{"formula": "isolated slab with 5 metal-atom layers built from bulk ferroelectric Pca21 Hf₀.₅Zr₀.₅O₂ in the (010) orientation", "case": "[001] polar axis, Hf and Zr on alternating atomic planes, pristine surfaces", "xc": "one-shot HSE06 on r2SCAN+rVV10 orbitals and geometries", "remark": "not checked against measurements", "surface energy σ (mean of both faces) [J/m²]": 1.93, "ΔE vs. bulk monoclinic (P21/c) [meV per cation]": 707.1, "energy of the parent bulk crystal relative to the bulk monoclinic (P21/c) phase [meV per cation]": 66.1}
{"formula": "free-standing (010) slab of monoclinic (P21/c) HfO₂ with 7 cation layers", "case": "adsorbate-free", "xc": "r2SCAN+rVV10", "remark": "not checked against measurements", "surface energy σ (mean of both faces) [J/m²]": 1.82, "ΔE vs. bulk monoclinic (P21/c) [meV per cation]": 428.7, "size of the vacuum-level shift from one face to the other [eV]": 0.00}
{"formula": "a free-standing (011) film of 8 cation layers cut from monoclinic (P21/c) ZrO2", "case": "at +3% biaxial strain, bare", "xc": "LDA on r2SCAN+rVV10 geometries", "remark": "not checked against measurements", "surface energy σ (mean of both faces, relative to the equally strained crystal) [J/m²]": 1.55, "total energy minus that of the strain-free bulk P21/c structure [meV per cation]": 576.1, "energy of the bulk counterpart under the same strain above the strain-free bulk P21/c phase [meV per cation]": 90.6, "size of the vacuum-level shift from one face to the other [eV]": 0.00}